First-principles data

Within LAK on r2SCAN geometries, an In atom (neighbours O at 2.02, 2.06, 2.14, 2.18 and 2.31 Å; nearest metal Ga at 3.02 Å; 4.73 Å from the defect) at an O vacancy (charge +1; the missing O was bonded to 2 Ga and 1 Zn; nearest metals Ga at 1.8 Å, Zn at 2.1 Å, Ga at 2.7 Å, Zn at 3.1 Å and Zn at 3.6 Å) in underdense amorphous InGaZnO4 of density 5.24 g/cm³ (remark: a learned potential made the glass; this form is never the stable one in HSE06) is found to have a net s spin on the atom (in its PAW sphere) of 0.001 electrons, a net p spin on the atom (in its PAW sphere) of 0.001 electrons and a net d spin on the atom (in its PAW sphere) of 0.001 electrons.